Computed values

HSE06 + SOC predicts that electrons in CaSn<sub>2</sub>Se<sub>3</sub> (Immm) has a maximum PF/τ at 300 K of 13 ×10¹⁰ W/(m K² s), a maximum PF/τ at 600 K of 37 ×10¹⁰ W/(m K² s) and a maximum PF/τ at 900 K of 64 ×10¹⁰ W/(m K² s).

r²SCAN+U predicts that Ca<sub>2</sub>NiWO<sub>6</sub> (P2<sub>1</sub>/c) (at a temperature of 300 K) has a 50% thermal conductivity accumulation frequency of 70 cm⁻¹ and a 90% thermal conductivity accumulation frequency of 202 cm⁻¹.